Simulation summary

gaseous LaCl3(NHMe2), name: trichloro(dimethylamine)lanthanum
functional: CCSD(T)//ωB97X-D3(BJ)
remark: not checked against measurements
first vertical ionization energy: 10.74 eV
adiabatic IE to a weakly bound cationic complex of fragments: 8.97 eV
E(neutral) − E(anion) with both at the neutral equilibrium geometry: 0.13 eV
adiabatic electron affinity (AEA): 0.67 eV
first VDE of the corresponding monoanion: 1.25 eV